DFT results

| Formula | Space group | Functional | Result |
|---|---|---|---|
| triclinic C₁₅H₁₅AsMoO₃Si | P1̄, #2 | r2SCAN+rVV10 | principal component of the electric field gradient at the molybdenum site 5.66 ×10²¹ V/m²; electric field gradient asymmetry η at the molybdenum nucleus 0.16; absolute value of the nuclear quadrupole coupling constant of molybdenum 3.01 MHz; highest NQR transition frequency for Mo 0.898 MHz; principal component of the electric field gradient at the silicon site 2.44 ×10²¹ V/m²; electric field gradient asymmetry η at the silicon nucleus 0.21 |
| cubic Ag₁₆Ca₆P | Im3̄m, #229 | r2SCAN meta-GGA | principal component of the electric field gradient at the calcium site -2.94 ×10²¹ V/m²; electric field gradient asymmetry η at the calcium nucleus 0.00; absolute value of the nuclear quadrupole coupling constant of calcium 2.90 MHz; highest NQR transition frequency for Ca 0.621 MHz; principal component of the electric field gradient at the phosphorus site 0.00 ×10²¹ V/m² |
| trigonal RhAcLi₂H₈ | P3̄m1, #164 | r2SCAN meta-GGA | principal component of the electric field gradient at the lithium site 0.033 ×10²¹ V/m²; electric field gradient asymmetry η at the lithium nucleus 0.00; absolute value of the nuclear quadrupole coupling constant of lithium 0.032 MHz; highest NQR transition frequency for Li 0.016 MHz; principal component of the electric field gradient at the actinium site -27.2 ×10²¹ V/m²; electric field gradient asymmetry η at the actinium nucleus 0.00 |
| monoclinic PdRh₃B₂ | C2/m, #12 | r2SCAN meta-GGA | principal component of the electric field gradient at the palladium site 0.59 ×10²¹ V/m²; electric field gradient asymmetry η at the palladium nucleus 0.82; absolute value of the nuclear quadrupole coupling constant of palladium 9.34 MHz; highest NQR transition frequency for Pd 2.54 MHz |
| trigonal Sr₃Te₂S | P3̄m1, #164 | r2SCAN+rVV10 | principal component of the electric field gradient at the tellurium site 4.19 ×10²¹ V/m²; electric field gradient asymmetry η at the tellurium nucleus 0.00; principal component of the electric field gradient at the sulfur site -1.87 ×10²¹ V/m²; electric field gradient asymmetry η at the sulfur nucleus 0.00; absolute value of the nuclear quadrupole coupling constant of sulfur 3.13 MHz; highest NQR transition frequency for S 1.57 MHz |
| tetragonal Co₂EuP₂ | I4/mmm, #139 | r2SCAN meta-GGA | principal component of the electric field gradient at the europium site -3.59 ×10²¹ V/m²; electric field gradient asymmetry η at the europium nucleus 0.00; absolute value of the nuclear quadrupole coupling constant of europium 78.5 MHz; highest NQR transition frequency for Eu 23.5 MHz; principal component of the electric field gradient at the cobalt site -1.32 ×10²¹ V/m²; electric field gradient asymmetry η at the cobalt nucleus 0.00 |
| Sr2HgBiP | P21/m | r2SCAN+rVV10 | principal component of the electric field gradient at the bismuth site -39.4 ×10²¹ V/m²; electric field gradient asymmetry η at the bismuth nucleus 0.38; absolute value of the nuclear quadrupole coupling constant of bismuth 402 MHz; highest NQR transition frequency for Bi 66.3 MHz; principal component of the electric field gradient at the phosphorus site 7.43 ×10²¹ V/m²; electric field gradient asymmetry η at the phosphorus nucleus 0.29 |
| rhombohedral Cu₅Mg | R32, #155 | r2SCAN meta-GGA | principal component of the electric field gradient at the magnesium site 0.22 ×10²¹ V/m²; electric field gradient asymmetry η at the magnesium nucleus 0.00; absolute value of the nuclear quadrupole coupling constant of magnesium 1.07 MHz; highest NQR transition frequency for Mg 0.321 MHz |
| tetragonal VZnBi₂O₆ | P4mm, #99 | r2SCAN+U | principal component of the electric field gradient at the bismuth site -29.0 ×10²¹ V/m²; electric field gradient asymmetry η at the bismuth nucleus 0.54; absolute value of the nuclear quadrupole coupling constant of bismuth 296 MHz; highest NQR transition frequency for Bi 48.1 MHz; principal component of the electric field gradient at the zinc site -6.92 ×10²¹ V/m²; electric field gradient asymmetry η at the zinc nucleus 0.00 |
| tetragonal NbCu₂EuSr₂O₈ | I4/mcm, #140 | r2SCAN+U | principal component of the electric field gradient at the strontium site 1.47 ×10²¹ V/m²; electric field gradient asymmetry η at the strontium nucleus 0.21; absolute value of the nuclear quadrupole coupling constant of strontium 10.8 MHz; highest NQR transition frequency for Sr 1.79 MHz; principal component of the electric field gradient at the copper site -12.0 ×10²¹ V/m²; electric field gradient asymmetry η at the copper nucleus 0.00 |
| hexagonal Mn₆TiGe₆ | P6/mmm, #191 | r2SCAN meta-GGA | principal component of the electric field gradient at the titanium site -4.26 ×10²¹ V/m²; electric field gradient asymmetry η at the titanium nucleus 0.00; absolute value of the nuclear quadrupole coupling constant of titanium 25.4 MHz; highest NQR transition frequency for Ti 5.45 MHz; principal component of the electric field gradient at the manganese site -5.19 ×10²¹ V/m²; electric field gradient asymmetry η at the manganese nucleus 0.39 |
| monoclinic Mg₃Ag₂F₈ | C2/m, #12 | r2SCAN meta-GGA | principal component of the electric field gradient at the silver site -3.74 ×10²¹ V/m²; electric field gradient asymmetry η at the silver nucleus 0.43 |
| monoclinic InAg₂Y₈ | C2/m, #12 | r2SCAN meta-GGA | principal component of the electric field gradient at the silver site -10.2 ×10²¹ V/m²; electric field gradient asymmetry η at the silver nucleus 0.30; principal component of the electric field gradient at the indium site 3.71 ×10²¹ V/m²; electric field gradient asymmetry η at the indium nucleus 0.68; absolute value of the nuclear quadrupole coupling constant of indium 69.2 MHz; highest NQR transition frequency for In 11.1 MHz |
| rhombohedral BiBa₃O₆ | R3̄, #148 | r2SCAN meta-GGA | principal component of the electric field gradient at the bismuth site -2.56 ×10²¹ V/m²; electric field gradient asymmetry η at the bismuth nucleus 0.00; absolute value of the nuclear quadrupole coupling constant of bismuth 26.2 MHz; highest NQR transition frequency for Bi 4.36 MHz; principal component of the electric field gradient at the oxygen site 6.31 ×10²¹ V/m²; electric field gradient asymmetry η at the oxygen nucleus 0.44 |
| tetragonal SnRh₂Mg | P4/mmm, #123 | r2SCAN meta-GGA | principal component of the electric field gradient at the tin site 4.64 ×10²¹ V/m²; electric field gradient asymmetry η at the tin nucleus 0.00 |
| tetragonal ZrBa₂Se₂S₂ | I4/mmm, #139 | r2SCAN+rVV10 | principal component of the electric field gradient at the barium site -2.35 ×10²¹ V/m²; electric field gradient asymmetry η at the barium nucleus 0.00; absolute value of the nuclear quadrupole coupling constant of barium 13.4 MHz; highest NQR transition frequency for Ba 6.70 MHz; principal component of the electric field gradient at the zirconium site 2.29 ×10²¹ V/m²; electric field gradient asymmetry η at the zirconium nucleus 0.00 |
| Tl3SbS3 | R3m | r2SCAN+rVV10 | principal component of the electric field gradient at the sulfur site 10.3 ×10²¹ V/m²; electric field gradient asymmetry η at the sulfur nucleus 0.31; absolute value of the nuclear quadrupole coupling constant of sulfur 17.3 MHz; highest NQR transition frequency for S 8.80 MHz |
| rhombohedral Al₂TlKCl₈ | R3̄, #148 | r2SCAN+rVV10 | principal component of the electric field gradient at the potassium site 0.122 ×10²¹ V/m²; electric field gradient asymmetry η at the potassium nucleus 0.00; absolute value of the nuclear quadrupole coupling constant of potassium 0.178 MHz; highest NQR transition frequency for K 0.089 MHz; principal component of the electric field gradient at the thallium site -6.37 ×10²¹ V/m²; electric field gradient asymmetry η at the thallium nucleus 0.00 |
| YPt3P | P4mm | r2SCAN meta-GGA | principal component of the electric field gradient at the yttrium site 3.23 ×10²¹ V/m²; electric field gradient asymmetry η at the yttrium nucleus 0.00; principal component of the electric field gradient at the phosphorus site -1.85 ×10²¹ V/m²; electric field gradient asymmetry η at the phosphorus nucleus 0.00 |
| tetragonal Rb₂GeI₂Cl₂ | I4/mmm, #139 | r2SCAN+rVV10 | principal component of the electric field gradient at the chlorine site 12.9 ×10²¹ V/m²; electric field gradient asymmetry η at the chlorine nucleus 0.17; absolute value of the nuclear quadrupole coupling constant of chlorine 25.5 MHz; highest NQR transition frequency for Cl 12.8 MHz |
| NaGdSe2 | R-3m | r2SCAN+rVV10 | principal component of the electric field gradient at the sodium site -0.069 ×10²¹ V/m²; electric field gradient asymmetry η at the sodium nucleus 0.01; absolute value of the nuclear quadrupole coupling constant of sodium 0.175 MHz; highest NQR transition frequency for Na 0.087 MHz; principal component of the electric field gradient at the gadolinium site 1.95 ×10²¹ V/m²; electric field gradient asymmetry η at the gadolinium nucleus 0.03 |
| rhombohedral Rh₉CrWV | R3m, #160 | r2SCAN meta-GGA | principal component of the electric field gradient at the vanadium site -1.21 ×10²¹ V/m²; electric field gradient asymmetry η at the vanadium nucleus 0.00; absolute value of the nuclear quadrupole coupling constant of vanadium 1.52 MHz; highest NQR transition frequency for V 0.326 MHz; principal component of the electric field gradient at the tungsten site -5.42 ×10²¹ V/m²; electric field gradient asymmetry η at the tungsten nucleus 0.00 |
| monoclinic Cu₂RhO₆Se | C2/c, #15 | r2SCAN+U | principal component of the electric field gradient at the copper site 6.99 ×10²¹ V/m²; electric field gradient asymmetry η at the copper nucleus 0.71; absolute value of the nuclear quadrupole coupling constant of copper 37.2 MHz; highest NQR transition frequency for Cu 20.1 MHz; principal component of the electric field gradient at the rhodium site -1.78 ×10²¹ V/m²; electric field gradient asymmetry η at the rhodium nucleus 0.23 |
| YScIn2 | P4/mmm | r2SCAN meta-GGA | principal component of the electric field gradient at the yttrium site 0.37 ×10²¹ V/m²; electric field gradient asymmetry η at the yttrium nucleus 0.00; principal component of the electric field gradient at the scandium site 1.34 ×10²¹ V/m²; electric field gradient asymmetry η at the scandium nucleus 0.00; absolute value of the nuclear quadrupole coupling constant of scandium 7.11 MHz; highest NQR transition frequency for Sc 1.52 MHz |